First-principles data

Within LDA, Sb4TeSe3Cl4 (space group P3m1) is found to have a mean atomic volume of 27.0 A^3/atom.
Hg₂SSe₂Zn (space group No. 156) (at a pressure of 1.5 GPa) was studied in r2SCAN, where its cell parameter a equals 3.861 Å, its c equals 9.671 Å, its volumetric mass density equals 8.731 g/cm^3, its average distance from each atom to its closest neighbor equals 2.709 Å, its d_min(Hg–first shell) equals 2.800 Å and its longest Hg–X distance (X = first-shell neighbor) equals 2.838 Å.
FO₄SeTl₃ (space group No. 140) (+2.4% strain along the [001] axis, no transverse cell relaxation) was studied in r2SCAN, where its effective mass of electrons equals 0.51 mₑ.
Within PBEsol, AlAs₃Ga₄N₂ (space group No. 160) is found to have an electronic density of states near the Fermi level (within about 0.2 eV) of 0.075 states/eV per atom.
Within LDA, CGaW₂ (space group No. 194) (remark: doubtful: it includes the strain energy of another functional's geometry) is found to have a ΔEf of 0.01 eV/atom.
Within PET-OMat-S (machine-learned potential), C₅CrSn₄ (space group No. 156) is found to have a lowest optical-branch frequency at the BZ center (negative for an imaginary mode) of 58.76 cm-1.
Within PET-OMat-S (machine-learned potential), CaCo3SiGe3O12 (space group R-3) is found to have an elastic tensor component C44 of 107.7 GPa, a VRH Poisson's ratio of 0.259, a polycrystalline longitudinal sound velocity of 7.804 km s⁻¹, a transverse sound velocity vt of the polycrystalline aggregate of 4.454 km s⁻¹ and a Debye temperature ΘD from the average sound velocity of 692.2 K.
chromium(V) fluoride (CrF₅) (space group No. 12) (with the lattice vectors of MoF₅) was studied in rev-vdW-DF2, where its maximum local spin moment equals 0.949 μB.